DFT results

Formula; System; Functional; Remark; C_Q(¹¹⁵In) [MHz]; η_Q
low-density amorphous InGaZnO₄ (4.75 g/cm³); "In atom (bonded to 4 O; to 5 O without the defect; 3.25 Å from the defect) at an O vacancy (charge +2; the missing O was bonded to 2 In and 1 Ga; nearest metals In at 2.2 Å, Ga at 2.3 Å, Zn at 2.8 Å and In at 3.3 Å)"; r²SCAN; "such values missed their lab check, which had only other elements; a learned potential made the glass; includes a lasting rearrangement of the glass"; 225; 0.60